DFT results

Calculations on Ru(dmpd)2 adsorbed on Ru(0001) precovered with 3.8 NH per nm² (1.59 nm² cell, dmpd: 2,4-dimethylpentadienyl) with rev-vdW-DF2 yield an adsorbate net charge from Bader charge analysis of -0.19 e, a ΔΦ_ads of -0.53 eV and a maximum harmonic vibrational wavenumber of the adsorbate of 3119 1/cm.
Calculations on the gas-phase abstraction pathway from SiF4 + H to SiF3 + HF with ωB97X-D3(BJ) yield an interatomic distance R(H-F) of the newly created bond in the second product of 0.93 Å and a BO_Mayer(H–F) of the new bond in product 2 of 0.97.
Calculations on a free-standing (-111) film of 5 cation layers cut from monoclinic (P21/c) HfO2 (with 4 HF taken up on each face per 44 Å² cell) with r2SCAN+rVV10 (remark: not checked against measurements) yield an average metal–oxygen bond distance for surface O bonded to 3 cations of 2.09 Å, an average Bader charge of 3-fold coordinated surface O of -1.29 e, an average metal–oxygen bond distance for surface O bonded to 4 cations of 2.17 Å, an average Bader charge of 4-fold coordinated surface O of -1.33 e, an average bond length d_avg between surface H2O and its 1 coordinating cation of 2.29 Å and a mean Bader charge of surface μ_1-H2O of 0.05 e.
With r2SCAN, we obtain for a Zn atom (bonded to 4 O; 3.08 Å from the defect) at interstitial H (charge -1; as H on metal; nearest metals In at 1.7 Å, Ga at 2.6 Å, Zn at 2.7 Å, Ga at 2.8 Å and Zn at 3.1 Å) in amorphous In-Ga-Zn-O (In:Ga:Zn = 2:1:3) (remark: such values missed their lab check; a learned potential made the glass; usually not the lowest form at this charge; includes a lasting rearrangement of the glass) a ⁶⁷Zn C_Q of 28.9 MHz and an electric field gradient asymmetry parameter of 0.13.
Calculations on the step in which adsorbed Al(CH3)3Cl and adsorbed Ir(CO)3 react to give adsorbed Ir(CH3)(CO)3 and adsorbed Al(CH3)2Cl on Al/Ir-terminated IrAl(110) with r2SCAN+rVV10//rev-vdW-DF2 (remark: the same calculation in rev-vdW-DF2 missed its lab check; only an estimate, as no saddle converged) yield an activation barrier from reactants adsorbed at infinite separation of 0.94 eV.
With r2SCAN, we obtain for an O atom (of a hydroxyl; neighbours Zn at 1.91 Å (which has 4 O), Zn at 1.95 Å (4 O), Zn at 2.07 Å (4 O); H at 1.017 Å; 1.02 Å from the defect) at interstitial H (charge +1; as a hydroxyl; nearest metals Zn at 2.2 Å, Zn at 2.4 Å, Zn at 2.5 Å, Ga at 2.7 Å and Zn at 2.9 Å) in Ga-Zn-O in the amorphous phase (Ga:Zn at. ratio 2:1) (remark: such values missed their lab check; a learned potential made the glass) a ¹⁷O QCC (C_Q) of -3.34 MHz and an electric field gradient asymmetry parameter of 0.45.
Calculations on the reaction H* + H* → H2(g) (recombinative desorption) at neighbouring atoms of two dimers in one row (Ge-H and Ge-H) on H-covered Si(001)-2×1 (2.36 nm² cell) with r2SCAN+rVV10 yield a d(H–H) at the TS (bond formed) of 0.79 Å, a transition-state interatomic distance of the Ge–H bond broken in the reaction, smaller of two values of 2.32 Å, a transition-state interatomic distance of the Ge–H bond broken in the reaction, larger of two values of 2.33 Å and a lower bound on ν‡ (imaginary mode, absolute value) of 232 1/cm.
With optB88-vdW//rev-vdW-DF2, we obtain for CuCl on Al-terminated θ-CuAl2(001) (remark: the same calculation in rev-vdW-DF2 missed its lab check on binding energies; some starts fell apart, so it may be short-lived) a Gibbs free energy change on adsorption (harmonic) at 200 °C and 10 Pa of -2.14 eV, a Gibbs free energy change on adsorption (harmonic) at 300 °C and 10 Pa of -1.90 eV and a Gibbs free energy change on adsorption (harmonic) at 400 °C and 10 Pa of -1.66 eV.
Calculations on wurtzite AlN with Hf on 6.25% of the cation sites and compensating vacancies on 2.08% of the cation sites ((0001) film at +3% biaxial strain, one quasi-random Al44Hf3N48 cell) with r2SCAN (remark: the same calculation in r2SCAN+rVV10 missed its lab check) yield a piezoelectric coupling coefficient kt^2 of 20.7 %.
Calculations on the reaction Si-C + H2O → Si-OH + H-C of one molecule with one Si-C bond in amorphous Si28B24N54C8H10 cell representing SiBCN with 8 at.% H (scission of a representative 1.81 Å bond, with 2 N and 2 C around the attacked silicon and 2 B and 2 Si around the leaving carbon, whose other bonds lie 81°, 104° and 132° from it) with r2SCAN+rVV10 (remark: barely checked against measurements; the glass is a bond-switching model; other bonds change too; this glass's gap and easiest reactions may be those of defects; probably about 0.2 eV too low, to judge by coupled cluster on molecules; the attacked bond doesn't fully break) yield an ETS (vs. free gas + empty glass) of 2.33 eV and an energy barrier relative to the most stable pre-reaction complex at the bond of 3.07 eV.
With LAK on r2SCAN geometries, we obtain for an O atom (neighbours Ga at 1.87 Å (which has 4 O), Zn at 1.99 Å (3 O), Ga at 2.10 Å (5 O), Zn at 2.18 Å (4 O); 3.2 Å from the defect) at an O vacancy (charge +1; the missing O was bonded to 1 Ga and 3 Zn; nearest metals Zn at 1.9 Å, Zn at 2.0 Å, Zn at 2.1 Å, Ga at 2.1 Å and Ga at 3.2 Å) in amorphous Ga-Zn oxide (Ga:Zn = 1:1) (remark: not checked against measurements; a learned potential made the glass; this form is never the stable one in HSE06) a ¹⁷O isotropic hfcc of -47.5 MHz, a principal ¹⁷O HFCC (smallest in magnitude) of -39.8 MHz, a principal value of A(¹⁷O) with the second-largest magnitude of -40.0 MHz and a largest-magnitude principal value of the ¹⁷O hyperfine tensor of -62.7 MHz.
With PBE0-D3(BJ) on r2SCAN+rVV10 geometries, we obtain for the reaction Si-O + H2O → Si-OH + H-O of one molecule with one Si-O bond in amorphous Zn2SiO4 (at one 1.65 Å bond picked as typical, with the attacked Si bonded to 4 O, and the leaving O to 1 Si and 2 Zn at angles of 117° and 134° to the bond) (remark: barely checked against measurements; a learned potential made the glass; other bonds change too; probably about 0.2 eV too low, to judge by coupled cluster on molecules; the search is unsure in glasses with a metal; the highest of 2 saddles; includes the molecule's move from another atom, where it may react more easily) an energy barrier relative to the most stable pre-reaction complex at the bond of 2.22 eV.
With B2GP-PLYP-D3(BJ)//ωB97X-D3(BJ), we obtain for gaseous MoBr(CO)3⁺ (triplet, cation of: bromotricarbonylmolybdenum) an electronic energy of the quintet relative to the triplet of 0.48 eV.
With ωB97M-V/SMD//B3LYP-D4 with no outer waters, we obtain for the aqueous conversion of [MnCl(OH)(H2O)4] (octahedral, sextet) to [MnCl(OH)(H2O)3] (trigonal bipyramidal, sextet) (mass-balanced with liquid-phase water) (remark: not checked against measurements; a structure keeps a stray imaginary mode) a ΔG⦵ at 25 °C of -15.3 kJ/mol.
With PW6B95-D3(BJ)//ωB97X-D3(BJ), we obtain for an intermediate complex in the gas-phase oxidative addition reaction of Co(CO)3 with SiH2Cl2 yielding CoH(SiHCl2)(CO)3 (doublet, with both the old and the new bonds, off the path) (remark: not checked against measurements) an enthalpy minus the summed enthalpies of the isolated reactants, all at 298 K of -34.8 kJ/mol.
Calculations on CH3N adsorbed on Si-terminated TaSi2(10-12) with rev-vdW-DF2 yield an adsorbate net charge from Bader charge analysis of -1.27 e, an adsorbate-induced work function change, one adsorbate per 1.53 nm² of -0.20 eV and a maximum harmonic vibrational wavenumber of the adsorbate of 2986 1/cm.
Calculations on gaseous Si(NCO)3 (name: tris(isocyanato)silicon) with ωB97X-D3(BJ) yield a distance from the silicon centre to a ligand nitrogen atom of 1.705 Å and a N-Si-N bond angle of 108 °.
With RPBE, we obtain for the C11b MoSi2 (112)[1-10] symmetric tilt GB with Al on Si sites (1.22 solute atoms/nm²) (remark: not checked against measurements) a segregation energy relative to the equivalent site in bulk MoSi2 (negative if bound), most stable site of -0.09 eV.
Calculations on an O atom (bonded to 1 In, 1 Ga and 2 Zn; 3.16 Å from the defect) at interstitial H (charge -1; as a hydroxyl; nearest metals Ga at 2.6 Å, Ga at 2.6 Å, Zn at 3.1 Å, Zn at 3.1 Å and Zn at 3.2 Å) in InGaZnO4 quenched into the amorphous state at 3 K ps⁻¹ with r2SCAN (remark: such values missed their lab check; a learned potential made the glass; metals trap two of the electrons, and in HSE06 such forms are almost never as stable as charge +1; includes a lasting rearrangement of the glass) yield a ¹⁷O QCC (C_Q) of 1.96 MHz and an electric field gradient asymmetry parameter of 0.39.
Calculations on an O atom (bonded to 2 In and 1 Ga; 3.59 Å from the defect) at interstitial H (charge -1; as a hydroxyl; nearest metals Ga at 2.7 Å, In at 2.7 Å, In at 2.8 Å, In at 2.9 Å and In at 3.1 Å) in amorphous In-Ga-Zn oxide (In:Ga:Zn = 2:2:1) with HSE06 on r2SCAN geometries (remark: such values missed their lab check; a learned potential made the glass; metals trap two of the electrons, and in HSE06 such forms are almost never as stable as charge +1) yield a ¹⁷O QCC (C_Q) of 4.59 MHz.
Calculations on the band of the umbrella of CH3 bonded to Si (3 modes per cell) at the reacting site after the step O-H* + SiMe3(OEt) → O-SiMe3* + EtOH on amorphous SiO2 with a surface OH density of 4.1 nm⁻² (1.5 nm² surface cell) with PBEsol (remark: not checked against measurements; one small patch, and a learned potential made the glass; the product may have lower forms) yield an IR intensity per cell with the field normal to the surface of 29 km/mol.
Calculations on gaseous ZrCl3Br (name: bromotrichlorozirconium) with ωB97M-V//ωB97X-D3(BJ) yield an ionization energy without geometry relaxation of 11.24 eV.
With HISS, we obtain for Cr at a substitutional site (CrGe) in Ge (spin magnetic moments of 3 and 4 μB in charge states -1 and -2, respectively) (remark: the carrier changes its orbital on the way; this level is far from its measurements; such barriers missed their lab check, and real ones can be far lower) a height of the crossing point above the initial-state minimum in the configuration coordinate diagram, electron capture at q = -1 of 0.10 eV, a Marcus barrier for conduction-band electron capture by the -1 charge state of 0.04 eV and a ΔEb for h⁺ capture (Marcus), initial charge state -2 of 1.24 eV.
Calculations on Ru on Ca's site in CaF2 (space group Fm-3m) with HSE06 (remark: this charge state isn't settled) yield a minimum Ru–F interatomic distance in charge state -2 of 2.13 Å, a Ru dopant offset from the lattice site at q = -2 of 1.34 Å, a minimum Ru–F interatomic distance in charge state -3 of 2.10 Å and a Ru dopant offset from the lattice site at q = -3 of 1.12 Å.